{"compound": "tetragonal Ru4CrTi3", "space_group": "P4/mmm, No. 123", "system": "neutral titanium vacancy defect (14-fold site), 32-atom cell", "method": "DFT (r2SCAN)", "density of electronic states g(E) within roughly 0.4 eV on either side of the Fermi level [states/eV per atom]": 0.557, "electron spin polarization in an energy window around EF [%]": 47.56, "largest single-site spin moment (m_max) [μB]": 2.472}
{"compound": "Pd3Si4", "space_group": "C2/m", "method": "DFT-PBEsol", "ΔEf [eV/atom]": -0.41}